{"formula": "HfNb2VO8", "sg": "Cmmm", "xc": "PBEsol", "longest O bond length in the first coordination shell [Å]": 2.069}
{"formula": "polar orthorhombic hafnium oxide", "sg": "Pca2_1", "xc": "PBEsol", "longest O bond length in the first coordination shell [Å]": 2.223}
{"formula": "Pb2TeSeO6", "sg": "Pm", "xc": "PBEsol", "remark": "doubtful", "longest O bond length in the first coordination shell [Å]": 1.900}
{"formula": "Zn5MgO6", "sg": "Cm", "case": "+2.4% axial strain in the [001] direction", "xc": "PBE", "longest O bond length in the first coordination shell [Å]": 2.023, "strain averaged over the two transverse directions [%]": -0.858}